{"formula": "Sn₂Pb₃Si₃", "sg": "R3m", "case": "-2% (0001) biaxial strain", "xc": "PET-MAD-S 1.6 (machine-learned potential)", "V/N [A^3/atom]": 31}